dehydrated amorphous SiO2 with 1.4 free OH groups per nm² and strained, exposed Si atoms, inhibitor layer of aniline (bound by aniline → C6H6N* + H*, opening a bond of the surface), 1.45 nm² cell; r²SCAN+rVV10 (remark: this method missed its lab check on layers' densities and losses; one patch of a glass that a learned potential made; sensitive to the site; the slab has a lower form); reaction energy per added molecule from 0 to 0.7 per nm²: -2.66 eV
clean RuAl(110), C atom (bonded to H, C and N, and to Ru of the surface) of intact adsorbed pyridine, coverage 1.00 per nm²; PBEsol ΔSCF on r²SCAN+rVV10 geometries (remark: its lab check passed, but had no case like this); C 1s core-level binding energy (CLBE, Fermi-level reference, aligned to one measured peak): 285.05 eV
silicon carbide in P63mc, Si primary knock-on atom (PKA), 4H polytype, on one of the polytype's inequivalent sites, bonded to 4 C, 192-atom cell at 0 K, kicked along [0 1 -1 0.21], 68° from pointing at a bonded neighbour, on a line that passes 1.7 Å from the Si atom 2.6 Å ahead; RPBE molecular dynamics (remark: not checked against measurements); threshold displacement energy for any permanent damage: 28.4 eV
EtOH adsorbed on hydroxylated bixbyite Y2O3(111), with 3.1 bridging OH per nm², coverage 0.52 per nm², intact; r²SCAN+rVV10 (remark: at best metastable, as a reacted form is lower in r2SCAN+rVV10; a bond of the surface opens); Bader net charge on the adsorbed molecule or its fragments: -0.06 e; vacuum energy level shift on adsorption: -0.05 eV
rutile TiO2 in P42/mnm, Al on Ti's site next to a vacancy of O, charge 0, spin 1/2, about C1 symmetry, nucleus: Ti with 6 O at 1.91 to 2.01 Å, 3.54 Å from the atom with the most spin; PBEsol on HSE06 geometries (remark: hardly checked against measurements for such a metal; the orbital term is left out, and may be large); dipolar hyperfine constant T for ⁴⁷Ti (A∥ = a_iso + 2T): -0.55 MHz
bare NiAl(110), Si atom (in H7NSi3; bonded to 3 H and N) of reacted trisilylamine (split into H7NSi3 (on Al and Ni) and 2 × H (on Ni)), coverage 1.08 per nm²; PBEsol ΔSCF on r²SCAN+rVV10 geometries (remark: its lab check passed, but had no case like this; other products may be lower); Si 2p3/2 core-level binding energy (CLBE, Fermi-level reference, aligned to one measured peak): 100.95 eV
anatase TiO2 with 1 Sr for Ti and 2 interstitial H in 8 formula units, lowest arrangement found, stress-free, space group P2, the ideal anatase cell's axes a ≤ b; DFT (PBEsol) (remark: the same calculation in PBEsol on the r2SCAN+rVV10 structure missed its lab check); optical relative permittivity parallel to a: 5.83; ε∞ (E ∥ b): 5.83; ε^∞_cc: 5.35
gaseous IrH2(NH2)(CO)3; ωB97X-D3(BJ); μ_tot: 1.64 D
the reaction MoO2Br2* → MoO2Br* + Br* on Mo(110) precovered with 5.3 H per nm², 1.12 nm² cell; harmonic transition-state theory on RPBE//rev-vdW-DF2 (remark: may be too fast, as any rise to the separated fragments isn't counted); decadic logarithm of the reactive sticking coefficient at 300 °C in the absence of blocking by the layer: 0.0
gas-phase reaction MoH2Cp2 + cyclo[OSiH2OSiH2OSiH2OSiH2] → MoH(OSiH2OSiH2OSiH2OSiH3)Cp2, second reactant: a molecular model of a siloxane ring of four Si; surface modeled: silica; r²SCAN-D4//ωB97X-D3(BJ) (remark: not checked against measurements; part of the path wasn't followed, so the barrier may be higher); ΔH‡ (298 K, singlet path, vs. separated reactants): 183.6 kJ mol⁻¹
electron-attachment-induced fragmentation of vapor-phase MoF2Cl2 into MoFCl2⁻ and neutral F; PBE0-D3(BJ)//ωB97X-D3(BJ) (remark: not checked against measurements); reaction threshold energy from thermochemistry at 0 K: 2.47 eV
reduced-density amorphous InGaZnO4 (ρ = 5.53 g cm⁻³), O atom (bonded to 2 In, 1 Ga and 1 Zn; 3.29 Å from the defect) at interstitial H (charge -1; as a hydroxyl; nearest metals Ga at 2.2 Å, Zn at 2.4 Å, In at 2.7 Å, Ga at 2.8 Å and Zn at 2.9 Å); LAK on r²SCAN geometries (remark: such values missed their lab check; a learned potential made the glass; metals trap two of the electrons, and in HSE06 such forms are almost never as stable as charge +1; includes a lasting rearrangement of the glass); ¹⁷O C_Q: -0.76 MHz
gas-phase reaction MoCl(NH2)4 → Mo(NH2)4 + Cl; a collision-limit estimate on ωB97M-V//PBE0-D3(BJ) (remark: not checked against measurements); upper-limit estimate of log10(k∞ / s⁻¹) at T = 200 °C: -19.5; upper-limit estimate of log10(k∞ / s⁻¹) at T = 300 °C: -13.4; upper-limit estimate of log10(k∞ / s⁻¹) at T = 400 °C: -9.1
a single Mo adatom on one layer of pseudomorphic Rh on Ru(0001); transition-state theory on RPBE with r²SCAN+rVV10's prefactor (remark: not checked against measurements; the added element's arrangement is assumed); rate constant k_hop(25 °C) per path, easiest direction: 13000 s⁻¹; rate constant k_hop(100 °C) per path, easiest direction: 650000 s⁻¹; rate constant k_hop(250 °C) per path, easiest direction: 5.6e+07 s⁻¹; rate constant k_hop(400 °C) per path, easiest direction: 6.6e+08 s⁻¹
clean Si-Co-Si trilayer-terminated CoSi2(111), Cl atom (bonded to Si and Co of the surface) of reacted ZrCl4 (split into Cl3Zr (on Co and Si) and Cl (on Co and Si)), coverage 0.91 per nm²; r²SCAN on r²SCAN+rVV10 geometries (remark: other products may be lower); Cl Bader charge (ground state): -0.66 e; final-state Bader charge of Cl, including the core-hole charge: -0.08 e; Bader electrons gained by the adsorbate upon core-hole creation (overestimates the charge transfer): 0.49
isolated neutral Sc–Xe atom pair, lowest electronic state found, classical scattering by the repulsive part of the potential, by centre-of-mass energy; scalar-relativistic r²SCAN (remark: not checked against measurements); transport cross-section σtr at E = 100 eV: 5.12 Å²; transport cross-section σtr at E = 300 eV: 3.01 Å²; transport cross-section σtr at E = 1000 eV: 1.49 Å²; transport cross-section σtr at E = 3000 eV: 0.749 Å²
clean Si(001)-(2×1) surface, reaction AsH3(g) → AsH2* + H* (dissociative adsorption; AsH2 goes to the Si atom and H to the P atom) at the two atoms of one dimer (bare Si and bare P), 2.36 nm² cell; HSE06-D3(BJ)//r²SCAN+rVV10 (remark: r2SCAN+rVV10 missed its lab check on barriers; its electronic state is in doubt); transition state energy with respect to the isolated reactants: -0.06 eV; reverse activation energy: 1.68 eV
clean (01-12)-oriented α-Fe2O3 slab, reaction Fe(acac)* + Hacac(g) → Fe(acac)2* + H* (on O) at a top Fe atom (originally bonded to 5 O), 1.35 nm² cell; rev-vdW-DF2//r²SCAN+rVV10 (remark: not checked against measurements; a state may be metastable; crowded by its periodic images); reaction energy of ligand uptake: -0.48 eV
amorphous Si3N4 with 4.3×10¹⁴ cm⁻² NH2 and 4.3×10¹⁴ cm⁻² NH, MoCl5 adsorbed on a full inhibitor layer of HCOOH (bound by HCOOH + NH2* → CHO2* + NH3; 4.3 per nm²), 1.16 nm² cell; HSE06-D3(BJ)//r²SCAN+rVV10 (remark: not checked against measurements; one patch of a glass that a learned potential made; the slab has a lower form); energy change on adsorption of the intact molecule (negative if bound): -1.16 eV
the reaction CH3C(C)CH2* → CH3C(C)CH* + H* on Si-terminated TaSi2(10-12); harmonic transition-state theory on r²SCAN+rVV10//rev-vdW-DF2 (remark: the same calculation in rev-vdW-DF2 missed its lab check on barriers); base-10 logarithm of the per-site reverse rate constant in s⁻¹ at 300 °C and unit coverages: 2.9
H-Si(110) surface, reaction SiH3CH3(g) + H* → SiH2CH3* + H2(g) (exchange with a surface group; the molecule's Si atom gives one of its own H atoms to the leaving group, and takes the surface's) at a surface Si atom, 1.25 nm² cell; r²SCAN+rVV10; length of the new Si-Si bond in the product: 2.36 Å; post-reaction bond distance R(Si-H) of the newly formed bond: 1.49 Å
one Mo atom on free-standing monolayer 1H-MoSe2 with one Mo vacancy, where it lands, in a periodic sheet of 80 atoms; HSE06+rVV10 on r²SCAN+rVV10 geometries; highest occupied level relative to vacuum on the atom side: -5.25 eV; LUMO energy relative to the vacuum level on the atom's side: -4.24 eV
bare Pt(111), ordered monolayer of the thiol C18H38S (R-SH → RS* + ½ H2, R = octadecyl), 5 molecules per nm², 1 per cell; optB88-vdW on rev-vdW-DF2 geometries (remark: not checked against measurements; noisy by about 0.05 eV); work function of the unfunctionalized surface: 5.99 eV
interstitially incorporated N2 molecule in amorphous indium-gallium oxide (In:Ga molar ratio of 3:1), charge 0, as an N2 molecule, with N bonded to In at 2.41 Å, and N bonded to no metal; DFT (r2SCAN) (remark: a learned potential made the glass); d_N–N: 1.098 Å; highest defect-mode frequency in the harmonic, fixed-host approximation: 2335 cm^-1; average Bader effective charge of the N in question: -0.08 e